{"formula": "amorphous Si₀.₃₉Hf₀.₃₆Al₀.₂₅Ox", "xc": "r2SCAN", "remark": "a learned potential made the glass", "static dielectric constant ε0": 8.39}
{"formula": "amorphous Al₀.₄₅Si₀.₂₈Sr₀.₂₇Ox", "xc": "r2SCAN", "remark": "a learned potential made the glass", "static dielectric constant ε0": 8.76}